PBEsol predicts that a neutral La vacancy in SrLaAgSe3 (C2/m) (36-atom cell) has an average outward relaxation of the first-neighbor shell around the defect of 0.110 Å and a largest atomic shift in the host crystal of 0.715 Å.
HSE06 gives a neutral vanadium-on-tantalum antisite defect (site 2 of 2) in VTa2TiC3 (No. 160) (relative to the pure elements, supercell of 28 atoms) (remark: doubtful: it includes the strain energy of another functional's geometry) a defect formation enthalpy ΔHf of 0.6 eV.
r2SCAN gives the (110) facet of La2H5 (No. 141) (9.7-Å-thick slab) an electronic density of states near the Fermi level (within about 0.2 eV) of 0.215 states/eV per atom.
PBEsol predicts that the neutral point defect Rh_Ni in NiCo4RhIr2 (No. 123) (32-atom simulation cell) has an electronic density of states near the Fermi level (within about 0.4 eV) of 1.508 states/eV per atom, a spin polarization near EF of -6.08 %, a net spin magnetisation per cell of 18.07 Bohr magnetons and a largest on-site spin moment of 0.998 Bohr magnetons.
r2SCAN+rVV10 predicts that a freestanding sheet of Mn2GeBr6 (No. 12) (layer count 1) has a direction-averaged hole mass mh (harmonic mean) of 1.277 m_e and a largest on-site spin moment of 4.609 Bohr magnetons.
BLYP gives the point defect P_O (site 2 of 3) in SnHf2Pb3O9 (No. 156) (1 in every 18 substituted) (remark: doubtful) a net spin magnetisation per cell of 0.208 Bohr magnetons and a largest on-site spin moment of 0.061 Bohr magnetons.
r2SCAN predicts that Y5S6 (No. 12) has an electronic density of states near the Fermi level (within about 0.4 eV) of 0.349 states/eV per atom.
HISS predicts that the (001) facet of PtCaGe (No. 14) (7.0-Å-thick slab) has a WF of 3.8 eV.
OFR2 predicts that the neutral point defect Sr_Mg in Mg2Sr6N (No. 225) (36-atom simulation cell) has an electronic density of states near the Fermi level (within about 0.4 eV) of 0.950 states/eV per atom.
LDA gives the (010) facet of AlGa3N2As2 (No. 8) (8.9-Å-thick slab) (remark: doubtful: it includes the strain energy of another functional's geometry) an E_surf of 0.2 J/m2.
PBEsol gives the point defect As_Te (site 2 of 6) in Zn2CdBe3Te6 (No. 156) (1 in every 24 substituted) a substitution energy of 0.8 eV.
PET-OMAD-S (machine-learned potential) gives Na4RbI5 (No. 12) a ΔEf of -1.4 eV/atom.
r2SCAN gives the (100) surface of CsCuF3 (P4/mbm) (6.4 Å film) (remark: doubtful) an E_surf of 0.3 J/m2.
r2SCAN gives the point defect Zr_Hf in Al2CoHf (No. 123) (1 in every 8 substituted) a length of lattice vector a of 2.942 Å, a lattice parameter c of 6.916 Å, a mean distance between the dopant and its 12 nearest neighbours of 2.959 Å and a relative change in mean atomic volume of 0.227 %.
r2SCAN gives a (110)-oriented film of ZnSr2Ba (thickness ≈ 8 Å, indices referred to the ordered cell) an electronic density of states near the Fermi level (within about 0.2 eV) of 1.174 states/eV per atom.
r2SCAN predicts that Cu substituting for Ru in Nb6RuIn (Pm-3) (1 in 4) has an electronic density of states near the Fermi level (within about 0.4 eV) of 0.852 states/eV per atom.
HSE06 predicts that the (010) facet of Sc3P (No. 62) (12.4-Å-thick slab) has a calculated band gap of 0.0 eV.
r2SCAN gives tin selenide (No. 11) a direction-averaged hole mass mh (harmonic mean) of 0.130 m_e. In experiments on SnSe (orthorhombic, Pnma), the hole mass is 0.15 m_e (density-of-states).
LDA predicts that a (001) film of WMoIrAg (about 10 Å thick (on the ordered crystal's own axes)) has an electronic density of states near the Fermi level (within about 0.2 eV) of 1.027 states/eV per atom.
r2SCAN+SOC gives the (10-10) facet of Al2Ga3Y (No. 164) (3.9-Å-thick slab) (remark: doubtful) an electronic density of states near the Fermi level (within about 0.2 eV) of 0.349 states/eV per atom.
N12-SX gives Cr substituting for Ti (site 1 of 2) in hexagonal BaTiO3 (P63/mmc) (1 in 6) a calculated HOMO-LUMO gap of 1.978 eV, a net spin magnetisation per cell of 2 Bohr magnetons and a largest on-site spin moment of 1.828 Bohr magnetons.
HISS predicts that the neutral point defect O_i in GaSc2YN (No. 123) (30-atom simulation cell) has an electronic density of states near the Fermi level (within about 0.4 eV) of 0.329 states/eV per atom.
r2SCAN gives the point defect Ge_As (site 4 of 7) in GaIn6As7 (No. 160) (14.3% Ge doping) a calculated HOMO-LUMO gap of 0.000 eV.
PBEsol predicts that the (11-20) facet of AlAu2Ca (No. 166) (6.7-Å-thick slab) (remark: doubtful) has an electronic density of states near the Fermi level (within about 0.2 eV) of 0.427 states/eV per atom.
HSE06 predicts that the neutral point defect O_i in GeAl2O4 (No. 40) (42-atom simulation cell) has a largest atomic shift in the host crystal of 0.280 Å.
PET-OMat-S (machine-learned potential) gives the (001) surface of NbMn4P2 (P42/mnm) (9.0 Å film) an E_surf of 2.4 J/m2.
r2SCAN predicts that a neutral Si vacancy (site 2 of 7) in SnGe4Si7 (P3m1) (36-atom cell) has an average outward relaxation of the first-neighbor shell around the defect of -0.493 Å and a largest atomic shift in the host crystal of 2.218 Å.
r2SCAN predicts that the point defect Re_Ta in GaTa2C MAX phase (No. 194) (1 in every 16 substituted) has a substitution energy of 1.8 eV.
SevenNet-l3i5 (machine-learned potential) predicts that the neutral point defect H_i in KCsSeF6 (No. 149) (relative to the pure elements, supercell of 27 atoms) has a defect formation enthalpy ΔHf of 2.4 eV.
PBEsol+SOC gives a (0001)-oriented film of Co2Ir2Ru (thickness: approx. 10 Å, indexing: ordered cell, substitution: Rh for outermost Ir) an electronic density of states near the Fermi level (within about 0.2 eV) of 1.514 states/eV per atom, a largest on-site spin moment of 1.589 Bohr magnetons and a max. abs. orbital moment on a single atom of 0.085 Bohr magnetons.
r2SCAN gives CuTi5HfTe2 (No. 38) a ΔEf of -0.4 eV/atom.
HSE06 gives the point defect Ge_Si (6-fold site) in Ni12Zr2Si7 (No. 147) (1 in every 14 substituted) an electronic density of states near the Fermi level (within about 0.4 eV) of 0.345 states/eV per atom.